Simulation summary

At the LAK on r²SCAN geometries level, an O atom (bonded to 3 In at 2.03 to 2.19 Å) in low-density amorphous InGaZnO₄ (5.53 g/cm³) (quenched structure 4, no defects) (remark: such values missed their lab check; a learned potential made the glass) shows a ¹⁷O QCC (C_Q) of -2.62 MHz.